Simulation summary

formula	symmetry	system	functional	remark	maximum zone-center phonon frequency (no LO-TO splitting) [cm-1]
Y4AgGa	P4/mmm	-	MACE-MPA-0 (machine-learned potential)	without LO-TO splitting	139
AlB₂N₃	I-4m2	under biaxial strain of -0.5% in the (001) plane	DFT (r2SCAN)	without LO-TO splitting	1136
La2AsSe	Pmmn	-	PET-OMAD-S (machine-learned potential)	without LO-TO splitting	154
ZrSSe	P21/m	+1.5% biaxial strain in the (100) plane	DFT (LDA)	without LO-TO splitting	309
AgCu5	P4/mmm	-1.5% uniaxial strain along [110]	DFT (r2SCAN)	doubtful: the k-mesh, or the interpolation on it, may be too coarse; without LO-TO splitting	244
Nb-Co-Ga compound NbCoGa₂	P4/mmm	lattice fixed to that of VCoGa₂	DFT (PBEsol)	without LO-TO splitting	301
CaMgZn2Al	I-4m2	-0.75% biaxial strain in the (001) plane	DFT (PBEsol)	without LO-TO splitting	281
HfRhSi2	Pmn21	-	PET-OMat-S (machine-learned potential)	without LO-TO splitting	374
Y-Pt-Al compound YPt₂Al₃	P6/mmm	-	vdW-DF3-opt2	without LO-TO splitting	463
magnesium cadmium mercury telluride MgCdHg₄Te₆	P3m1	under biaxial strain of +0.5% in the (0001) plane	PET-OMat-S (machine-learned potential)	without LO-TO splitting	244
Al₃NSb₂	I-4m2	-	hybrid DFT (HSE06)	without LO-TO splitting	438
AgYSSe	R3m	on the lattice of NaYSSe	hybrid DFT (HSE06)	without LO-TO splitting	240
SrSnN2	I-42d	-	DFT (r2SCAN)	without LO-TO splitting	676
Pb₃SnSe₃Te	R3m	-	PET-OMat-S (machine-learned potential)	without LO-TO splitting	148
Nb2WMo	Fm-3m	-	DFT (r2SCAN)	without LO-TO splitting	247
CaRhNiGe2	I-4m2	on the lattice of CaRhNiSi2	DFT (r2SCAN)	without LO-TO splitting	298